DFT results

| Crystal | Case | Functional | Remark | Minimum bond distance r_min(B–F) [Å] | Longest B–F bond length [Å] | Interatomic distance of the B-F bond (adsorbate to substrate) [Å] | Height h above the top non-H atom of the adsorbate-free slab [Å] |
|---|---|---|---|---|---|---|---|
| F-terminated m-HfO2(-111) (18.3 F nm⁻²) | B atom (bonded to 3 F, and to F of the surface) of intact adsorbed BF3, adsorbed at a surface density of 0.76 × 10¹⁴ per cm² | r2SCAN+rVV10 | the surface is metastable, as it has a lower form; a bond of the surface opens | 1.32 | 1.47 | 1.57 | 0.7 |